At the r2SCAN level, the 193Ir Mössbauer spectrum of hexagonal Ca₂IrZn₃ [No. 194] shows a quadrupole splitting (Ir) of -2.60 mm/s, a field gradient Vzz (Ir) of -16.9 ×10²¹ V/m² and a field gradient's asymmetry (Ir) of 0.00.
According to r2SCAN, the 197Au Mössbauer spectrum of rhombohedral Ba₁₂PtAu₆ [No. 148] has a quadrupole splitting (Au) of -1.60 mm/s, a field gradient Vzz (Au) of -14.0 ×10²¹ V/m² and a field gradient's asymmetry (Au) of 0.71.
According to r2SCAN, the 197Au Mössbauer spectrum of monoclinic Mg₈AuGa₂ [No. 12] has a quadrupole splitting (Au) of -0.92 mm/s, a field gradient Vzz (Au) of -8.63 ×10²¹ V/m² and a field gradient's asymmetry (Au) of 0.03.
According to r2SCAN, the 193Ir Mössbauer spectrum of CaIrZnAl [Cmc21] has a quadrupole splitting (Ir) of -0.80 mm/s, a field gradient Vzz (Ir) of -4.97 ×10²¹ V/m² and a field gradient's asymmetry (Ir) of 0.55.
At the r2SCAN level, the 193Ir Mössbauer spectrum of hexagonal SrIr₃Ge₂ [No. 191] shows a quadrupole splitting (Ir) of 1.59 mm/s, a field gradient Vzz (Ir) of 10.2 ×10²¹ V/m² and a field gradient's asymmetry (Ir) of 0.30.
According to r2SCAN, the 197Au Mössbauer spectrum of triclinic Pt₆AuB₃ [No. 1] has a quadrupole splitting (Au) of -1.50 mm/s, a field gradient Vzz (Au) of -12.4 ×10²¹ V/m² and a field gradient's asymmetry (Au) of 0.95.
According to r2SCAN, the 193Ir Mössbauer spectrum of rhombohedral Cu₃Ir₃S₈ [No. 166] has a quadrupole splitting (Ir) of -2.08 mm/s, a field gradient Vzz (Ir) of -13.4 ×10²¹ V/m² and a field gradient's asymmetry (Ir) of 0.19.
According to r2SCAN, the 193Ir Mössbauer spectrum of monoclinic Ba₃IrIn₃ [No. 12] has a quadrupole splitting (Ir) of -3.11 mm/s, a field gradient Vzz (Ir) of -20.1 ×10²¹ V/m² and a field gradient's asymmetry (Ir) of 0.07.
According to r2SCAN, the 193Ir Mössbauer spectrum of Zr3Ir2PdZn2Al [Amm2] has a quadrupole splitting (Ir) of 5.78 mm/s, a field gradient Vzz (Ir) of 37.3 ×10²¹ V/m² and a field gradient's asymmetry (Ir) of 0.15.
According to r2SCAN, the 193Ir Mössbauer spectrum of monoclinic IrPdSb [No. 11] has a quadrupole splitting (Ir) of 1.11 mm/s, a field gradient Vzz (Ir) of 7.18 ×10²¹ V/m² and a field gradient's asymmetry (Ir) of 0.16.
According to r2SCAN, the 197Au Mössbauer spectrum of Sc4AuAsSe2 [P2/m] has a quadrupole splitting (Au) of -2.05 mm/s, a field gradient Vzz (Au) of -17.4 ×10²¹ V/m² and a field gradient's asymmetry (Au) of 0.85.
According to r2SCAN, the 197Au Mössbauer spectrum of hexagonal Ba₂Mg₆Au₃ [No. 189] has a quadrupole splitting (Au) of -1.73 mm/s, a field gradient Vzz (Au) of -14.9 ×10²¹ V/m² and a field gradient's asymmetry (Au) of 0.76.
At the r2SCAN+rVV10 level, the 197Au Mössbauer spectrum of orthorhombic CsAuSe [No. 63] shows a quadrupole splitting (Au) of -5.31 mm/s, a field gradient Vzz (Au) of -49.9 ×10²¹ V/m² and a field gradient's asymmetry (Au) of 0.13.
At the r2SCAN level, the 197Au Mössbauer spectrum of tetragonal Pt₂AuZn₅ [No. 139] shows a quadrupole splitting (Au) of -1.11 mm/s, a field gradient Vzz (Au) of -10.5 ×10²¹ V/m² and a field gradient's asymmetry (Au) of 0.00.
At the r2SCAN level, the 197Au Mössbauer spectrum of orthorhombic AuScSnS₃ [No. 63] shows a quadrupole splitting (Au) of -4.45 mm/s, a field gradient Vzz (Au) of -41.9 ×10²¹ V/m² and a field gradient's asymmetry (Au) of 0.03.
According to r2SCAN+rVV10, the 197Au Mössbauer spectrum of orthorhombic FrCdAuS₂ [No. 67] has a quadrupole splitting (Au) of -5.82 mm/s, a field gradient Vzz (Au) of -53.5 ×10²¹ V/m² and a field gradient's asymmetry (Au) of 0.40.